| crystal | space group | system | method | vacuum work function [eV] | observed |
|---|---|---|---|---|---|
| trigonal Co2BiO6 | P-31m | (10-11) face | DFT (r2SCAN) | 6.42 | - |
| hexagonal tricopper silicide | P63/mmc | (10-10) face | DFT (r2SCAN) | 4.56 | - |
| monoclinic Ti8O13 | C2/m | (40-3) face | DFT (r2SCAN) | 3.08 | - |
| Co2Ge | Pnma | (100) surface | DFT (r2SCAN) | 4.55 | - |
| orthorhombic MnZrSi2 | Immm | (100) face | DFT (r2SCAN) | 4.10 | - |
| Pd6Au5Ge | Immm | (001) surface | DFT (r2SCAN) | 5.08 | - |
| LaCo2Ge2 | I4/mmm | (103) surface | DFT (r2SCAN) | 3.89 | - |
| tetragonal MoZrN2 | P4/mmm | (110) face | DFT (r2SCAN) | 2.86 | - |
| tetragonal Sn4Ni15Zr | P4/mmm | (113) face, no spin | DFT (r2SCAN) | 4.51 | - |
| orthorhombic InSm4S2 | Cmcm | (023) face | r2SCAN+rVV10 | 2.96 | - |
| Cr2B | I4/mcm | (112) surface, no spin | DFT (r2SCAN) | 4.03 | Cr2B (Fddd): work function 2.46 eV (extrapolated to 0 K from linear high-temperature dependence) |
| orthorhombic Ta2HfB4 | Immm | (017) face | DFT (r2SCAN) | 4.20 | - |
| orthorhombic AlNiNb | Imma | (103) face | DFT (r2SCAN) | 4.21 | - |
| orthorhombic AlHo4Se2 | Cmcm | (011) face | r2SCAN+rVV10 | 2.84 | - |
| epsilon-ditungsten carbide | - | (21-31) face | DFT (r2SCAN) | 4.36 | W2C (phase not stated): work function 4.58 eV (Richardson value, A = 190 A/cm2K2, thermionic emission) |
| monoclinic CoCaSi2 | P21/m | (100) face, no spin | DFT (r2SCAN) | 2.55 | - |